Computed values

tetragonal La2IrSn8 [P4/mmm, tetragonal] | r2SCAN | width of hyperbolic range: 0.00 eV | mean interband ε2 from 800 to 2500 nm: 62
monoclinic Ti4Nb3Mo4 [C2/m, monoclinic] | r2SCAN | width of hyperbolic range: 0.00 eV | mean interband ε2 from 800 to 2500 nm: 65